compound; space group; system; method; remark; result
wurtzite-structure AlN containing 25 at.% magnesium and 12.5 at.% tantalum relative to total cations; -; 0 GPa, Al30Mg12Ta6N48 quasirandom supercell, single configuration; r2SCAN; not checked against measurements; "lattice constant a 3.221 Å; lattice constant c 5.064 Å"
α-cristobalite SiO2(101) with 4.9 single silanols per nm²; -; "reaction Hf-O-H* + Sn(NMe2)4 → Hf-O-Sn(NMe2)3* + HNMe2 (next cycle's ligand exchange; following O-H* + HfCl4 → O-HfCl3* + HCl and then O-HfCl3* + H2O → O-HfCl2(OH)* + HCl and then O-HfCl2(OH)* + H2O → O-HfCl(OH)2* + HCl and then O-HfCl(OH)2* + H2O → O-Hf(OH)3* + HCl; the grafted Hf is bonded to one O and one OH of the surface), 1.63 nm² cell"; r2SCAN+rVV10; this method missed its lab check on barriers; "activation barrier (from the adsorbed state) 0.04 eV; transition-state energy (relative to the separated reactants) -1.63 eV; reverse barrier (from the adsorbed products) 0.80 eV; overall barrier (largest rise from any state to a later one, desorption included) 1.25 eV"
cubic tantalum metal; Im-3m; substrate-free layer, 1.82 nm thick, parallel to the (100) plane, 11 atomic layers thick, [001] transport direction, T = 300 K; PBEsol + non-self-consistent spin-orbit coupling on rescaled r2SCAN geometries; not checked against measurements; "ballistic conductance per width 28.8 G₀/nm; ballistic conductance per cross-sectional area 1.23 ×10¹⁵ S/m²; ratio to the bulk's ballistic conductance per area 0.663; ratio to the bulk's conductivity (at the same constant relaxation time) 0.514"
amorphous oxide with a metal composition of In:Ga:Zn = 3:1:1; -; "O atom (bonded to 4 In; 3.45 Å from the defect) at an O vacancy (charge 0; the missing O was bonded to 3 In and 1 Ga; nearest metals In at 2.1 Å, In at 2.1 Å, Ga at 2.2 Å, In at 2.4 Å and In at 2.6 Å)"; HSE06 on r2SCAN geometries; "such values missed their lab check; a learned potential made the glass; it may ionize in a larger cell"; quadrupole coupling C_Q of ¹⁷O -2.85 MHz
adsorbed Sb monomer on clean TaN(100) (cubic, distorted); -; adsorbed without reacting with the surface; r2SCAN+rVV10; "this method missed its lab check; the slab's magnetism may be an artefact; a soft, vacancy-free slab, unlike the real crystal"; binding energy against the free atom (positive if bound) 2.95 eV
the reaction C2H4* → CH2CH* + H* on Al/Rh-terminated RhAl(110); -; -; optB88-vdW//rev-vdW-DF2; not checked against measurements; reaction energy (each species adsorbed separately) 0.37 eV
the reaction CH3CCH* → CH3CC* + H* on Si-terminated tetragonal MoSi2(112); -; -; harmonic transition-state theory on r2SCAN+rVV10//rev-vdW-DF2; "the same calculation in rev-vdW-DF2 missed its lab check on barriers; the surface itself rearranges"; log10 of the backward rate constant in s⁻¹ (300 °C, per site at unit coverages) 2.2
(001)-oriented rock-salt SrO/BaO superlattice; -; 1 cation planes alternating with 1, at zero stress, P4mm space group, pseudo-cubic axes ordered a ≤ b; PBEsol; the same calculation in PBEsol on the r2SCAN+rVV10 structure missed its lab check; "optical permittivity along a 4.13; optical permittivity along b 4.13; optical permittivity along c 4.10"
pseudomorphic Si0.5Ge0.5(001)-2×1 on the Si lattice (−2.0% strain), with co-adsorbed H on sites surrounding the reaction site; -; reaction Si2H6(g) → SiH3* + SiH3* (dissociative adsorption) at the two atoms of one dimer (bare Si and bare Si), periodic surface cell, 2.36 nm²; transition-state theory on ωB97M-V//r2SCAN+rVV10; "r2SCAN+rVV10 missed its lab check on barriers; a lower path may exist; one random arrangement of the alloy"; "log10 of the rate constant of crossing the barrier in s⁻¹ (from the adsorbed state, 800 °C) 8.7; log10 of the rate constant of crossing the barrier in s⁻¹ (from the adsorbed state, 1000 °C) 9.3"
low-density a-InGaZnO4 (ρ = 5.24 g/cm³); -; "Zn atom (neighbours O at 1.93, 1.96, 2.05 and 2.18 Å; nearest metal Ga at 2.78 Å; 3.12 Å from the defect) at interstitial H (charge +1; as a hydroxyl; nearest metals In at 2.6 Å, In at 2.7 Å, Ga at 3.0 Å, Ga at 3.1 Å and Zn at 3.1 Å)"; r2SCAN; "not checked against measurements; a learned potential made the glass; without the cell's charged background, about 0.2 eV higher per unit of positive charge; with the core hole its sign may differ"; "initial-state Zn 1s binding-energy shift (relative to its element's mean in the defect-free film) 0.48 eV; initial-state Zn 1s binding-energy shift (relative to the same atom without the defect) 0.51 eV"
O vacancy with added Cl near the interface of orthorhombic Hf0.5Zr0.5O2(100) on amorphous SiO2; -; orthorhombic Hf0.5Zr0.5O2 side, distance to interface 1 = 0.3 Å; HSE06; one site in one model; "net spin moment (charge state +2) 1 μB; length of the Cl atom's shortest bond, to Hf (charge state +2) 2.599 Å; intrinsic atomic orbital (IAO) charge of the Cl atom (charge state +2) -0.07 e; largest Hirshfeld spin of one atom, on O (charge state +2) 0.43 μB"
aqueous cleavage of the Si-H bond of Si(NH2)3-H (a cluster model of hydrogen-rich nitride or polysilazane) by OH⁻; -; 3 extra explicit H2O, [etchant] = 1 M, associative alternative to the lowest pathway found; ωB97M-V/SMD//B3LYP-D4; this method missed its lab check; Gibbs energy barrier at 25 °C (largest rise from the reactants or any minimum reached first) 63.8 kJ/mol
an isolated pair of neutral Ga and Ag atoms; -; lowest electronic state found, spin-unrestricted; scalar-relativistic r2SCAN; -; "net number of unpaired spins (0.7 Å apart) 2; net number of unpaired spins (0.8 Å apart) 2; net number of unpaired spins (0.9 Å apart) 2; net number of unpaired spins (1 Å apart) 2; net number of unpaired spins (1.1 Å apart) 2; net number of unpaired spins (1.2 Å apart) 2"
Bi-substituted Si3Ge (P-4m2, 6.25% of Ge atoms replaced, dopant density 7.5×10²⁰ cm⁻³); -; ordered alloy phase, periodic dopants in the neutral charge state, undoped r2SCAN lattice vectors, spin-orbit effects omitted; HSE06 on r2SCAN geometries; not checked against measurements; "shift on doping of the lowest level into which the conduction band edge splits -0.250 eV; spectral weight of the lowest level into which the conduction band edge splits 87 %; shift on doping of the second-lowest level into which the conduction band edge splits 0.233 eV; spectral weight of the second-lowest level into which the conduction band edge splits 10 %"
single Mo adatom on Co(0001) with In in a quarter of its top layer; -; -; transition-state theory on r2SCAN+rVV10 with RPBE's prefactor; "not checked against measurements; the adatom is metastable, as it's lower once it enters or rearranges the surface; the added element's arrangement is assumed"; "rate per path of hopping in the easiest direction (25 °C) 1.8e-05 s⁻¹; rate per path of hopping in the easiest direction (100 °C) 0.048 s⁻¹; rate per path of hopping in the easiest direction (250 °C) 390 s⁻¹; rate per path of hopping in the easiest direction (400 °C) 58000 s⁻¹"
second intermediate in the aqueous cleavage of the Si-N bond of SiH(NH2)2-NHSiH3 (a cluster model of hydrogen-rich nitride or polysilazane) by H3PO4; -; "3 further explicit waters, etchant at 1 mol/L, associative path; at this point: adduct"; ωB97M-V/SMD//B3LYP-D4; -; "Si-N Wiberg bond order (bond to the leaving group) 0.81; intrinsic atomic orbital charge on the central Si 1.52 e; intrinsic atomic orbital charge on the leaving N -1.18 e; Si-O Wiberg bond order (new bond) 0.65"